Computed values

amorphous InGaZnO4, O atom (bonded to 2 In and 2 Zn; 2.82 Å from the defect) at an O vacancy holding one H (charge +1; as H on metal; the missing O was bonded to 3 In and 1 Ga; nearest metals In at 2.1 Å, In at 2.2 Å, Ga at 2.3 Å, In at 2.3 Å and Ga at 3.3 Å) | HSE06 on r2SCAN geometries (remark: such values missed their lab check; a learned potential made the glass) | NQCC C_Q for ¹⁷O 2.80 MHz